Calculated properties

Calculations on interstitial O next to Ge substituting for La in A-type La$_{2}$O$_{3}$ (charge 0, spin 1/2, about C1 symmetry, nucleus: Ge with 4 O at 1.76 to 1.78 Å, part of the defect, 3.1 Å from the atom with the most spin) with PBEsol on HSE06 geometries (remark: this charge is never the stable one) yield an e²qQ/h of ⁷³Ge of -10.2 MHz and a Voronoi spin population of the atom of -0.001 electrons.
With r²SCAN on HSE06 geometries, we obtain for Tc substituting for Ge in rutile GeO$_{2}$ (charge +1, spin 1, about C2h symmetry, nucleus: Ge with 6 O at 1.87 to 1.95 Å, 3.48 Å from the atom with the most spin, mean of 2 alike) (remark: the ground state is unsure) an e²qQ/h of ⁷³Ge of 18.0 MHz and a Voronoi spin population of the atom of 0.004 electrons.